- AlSiO3 (space group No. 162): LDA average electron effective mass 1.17 m₀
- HfGeO4 (space group No. 20): PBEsol lowest q = 0 optical phonon frequency ν_opt (minus sign if imaginary) -33.03 cm-1, mean high-frequency relative permittivity 2.299, orientationally averaged refractive index in the long-wavelength limit 1.516
- Sr2F2ClBr (space group No. 99): r²SCAN mean atomic volume 21.0 Å3/atom
- ZrIn2Al (space group I-4m2): LAK mean atomic volume 21.7 Å3/atom
- Sn5C4Ge (space group No. 8): r²SCAN calculated bandgap energy 0.00 eV
- Sn2PbGeSe2Te2 (space group No. 6), +1.6% biaxial strain in the (001) plane, other dimensions held: rVV10 E_strained − E_unstrained 3.607 meV per atom, mean in-plane stress σ_∥ (positive = tensile) 1.102 GPa
- Ca2PdGe (space group No. 38): PET-MAD-S 1.6 (machine-learned potential) mean atomic volume 25.0 Å3/atom
- Pb4SnSTe4 (space group R-3m): PBEsol (remark: doubtful: the gap is so narrow that the bands may be inverted) average electron effective mass 0.12 m₀